Calculated properties

Crystal	Case	Method	Remark	Solute binding energy relative to a substitutional site in bulk TiSi₂, negative if bound [eV]
Al replacing Si at the (131) twin boundary in C54-phase TiSi₂	substitution at the Si position 0.5 Å out of the GB plane, 1 solute/0.73 nm², a-axis shortest, c-axis longest	r2SCAN	not checked against measurements	-0.21